{"formula": "amorphous oxide with a metal composition of In:Ga:Zn = 2:1:3", "case": "O atom (bonded to 2 In and 2 Zn; 3.62 Å from the defect) at an O vacancy (charge 0; the missing O was bonded to 2 In and 1 Zn; nearest metals In at 1.7 Å, In at 2.2 Å, Zn at 2.4 Å, In at 3.0 Å and In at 3.1 Å)", "xc": "r2SCAN", "remark": "such values missed their lab check; a learned potential made the glass", "quadrupole coupling C_Q of ¹⁷O [MHz]": 2.95, "field-gradient asymmetry η": 0.46}
{"formula": "the aqueous equilibrium [Al(C2H4NO2)(H2O)4]²⁺ + C2H4NO2⁻ ⇌ [Al(C2H4NO2)2(H2O)2]⁺ + 2 H2O", "case": "ligand, in any protonation state: glycinate", "xc": "ωB97M-V/SMD//B3LYP-D4 with 12 explicit outer waters plus a DLPNO-CCSD(T) correction found without them", "remark": "the same calculation in ωB97M-V/SMD missed its lab check; the method's mean absolute error on like measurements is 2.3 log units", "log10 of the binding constant at 25 °C": 8.1}
{"formula": "a free-standing (110) film of 4 cation layers cut from α-PbO2-type (Pbcn) GeO2", "case": "indexed on a 4.3 × 5.3 × 4.8 Å cell, with 2 HF taken up on each face per 33 Å² cell", "xc": "r2SCAN+rVV10", "remark": "not checked against measurements", "spacing between cation layers 1 and 2 (counted from the surface, mean of both faces) [Å]": 3.346, "spacing between cation layers 2 and 3 (counted from the surface, mean of both faces) [Å]": 3.345}
{"formula": "O3* → O2* + O* on Ru(0001) precovered with 5.9 Cl/nm²", "case": "1.02 nm² cell", "xc": "harmonic transition-state theory on rev-vdW-DF2", "remark": "this method missed its lab check on clean surfaces' barriers; an adsorbed state may be short-lived; it may split as it lands; no saddle, as the path falls straight to the products", "log10 of the forward rate constant in s⁻¹ (200 °C)": 13.0, "log10 of the forward rate constant in s⁻¹ (300 °C)": 13.0, "log10 of the forward rate constant in s⁻¹ (400 °C)": 12.9}